Simulation summary

With B3LYP-D4/C-PCM with 12 explicit outer waters, we obtain for the uncharged aqueous species [Ge(C2H2O3)(OH)2(H2O)] (trigonal bipyramidal, singlet, ligand bound by 1 alcohol O and 1 carboxyl O; ligand, in any protonation state: glycolate) a mean bond length from Ge to the ligand's alcohol O of 1.815 Å, a mean bond length from Ge to the ligand's carboxyl O of 1.942 Å, a mean bond length from Ge to hydroxide of 1.782 Å, a mean bond length from Ge to water of 1.979 Å, a number of hydrogen bonds donated to the outer waters of 4 and a number of hydrogen bonds accepted from the outer waters of 4.